Computed values

Formula	Space group	System	Functional	Remark	Formation enthalpy [eV]
rhombohedral C$_5$Si$_4$Sn	R3m	neutral Si vacancy defect (site 4 of 4), 40-atom cell, from the pure elements	WC	doubtful: it includes the strain energy of another functional's geometry	6.96
rhombohedral CNTi$_2$	R$\bar{3}$m	neutral C-on-N antisite defect, 28-atom cell, from the pure elements	MACE-MPA-0 (machine-learned potential)	-	1.87
trigonal BiSbTe$_2$	P3m1	neutral Bi vacancy defect (site 1 of 3), 36-atom cell, from the pure elements	PBE+D3(BJ)	doubtful	1.86
zinc blende GeSi	-	neutral Si vacancy defect, 54-atom cell, Si-rich	PBEsol	doubtful	2.06
trigonal AsGa$_2$P	P3m1	neutral As-on-P antisite defect (site 3 of 3), 36-atom cell, from the pure elements	SevenNet-0 (machine-learned potential)	-	0.05
tetragonal K$_2$NbO$_6$Ta	P4/mmm	neutral K vacancy defect, 30-atom cell, from the pure elements	LDA	-	4.90
orthorhombic MoN$_4$NbZr$_2$	Pmm2	neutral Zr-on-Nb antisite defect, 32-atom cell, from the pure elements	PBE	doubtful: it includes the strain energy of another functional's geometry	-1.01
trigonal ScZr	P3m1	neutral Zr-on-Sc antisite defect (site 3 of 5), 40-atom cell, Sc-rich	PBE	-	-0.08
orthorhombic Mo$_2$Si$_6$Ti	C222	neutral Mo vacancy defect, 36-atom cell, from the pure elements	PBE	-	3.25
monoclinic LaO$_8$Ta$_2$Y	C2	neutral O vacancy defect (site 4 of 4), 24-atom cell, from the pure elements	LDA	-	6.96
HgZnSSe	R3m	neutral Hg vacancy, 28-atom cell, from the pure elements	PET-OMat-S (machine-learned potential)	-	2.32
tetragonal GeSc$_2$Te$_4$	I$\bar{4}$m2	neutral Sc vacancy defect (site 1 of 2), 35-atom cell, from the pure elements	MACE-MPA-0 (machine-learned potential)	-	3.18
trigonal CdMg$_2$O$_6$Zn$_3$	P3m1	neutral Mg self-interstitial, 36-atom cell, from the pure elements	MACE-MPA-0 (machine-learned potential)	-	-0.40
In2TeSe	P4/mmm	neutral Se interstitial, 32-atom cell, from the pure elements	PBE	-	0.64
beta-tin nitride	-	neutral Sn vacancy defect, 28-atom cell, N-rich	LAK	doubtful: it includes the strain energy of another functional's geometry	8.94
InScAlN3	P3m1	neutral Al-on-In antisite, 24-atom cell, from the pure elements	PET-OMat-S (machine-learned potential)	-	-2.49